Q: What does rSCAN give for TaBiPb₂O₆ [Amm2, no. 38] (+3.38% shear, axes [001] and [100])?
A: The electron effective mass m* is 0.57 m0.

Task: estimate the PBE result for ZnMgO₂ [Pm, no. 6].
Answer: volume 12.3 Å^3/atom